BiCu₂F₄S₂Sb (Amm2, orthorhombic)
functional: r2SCAN
remark: doubtful: the cell and its end members may not have kept one structure
enthalpy of mixing ΔH_mix from the Cmcm end members CuBiSF₂ and CuSbSF₂: 6.562 meV per atom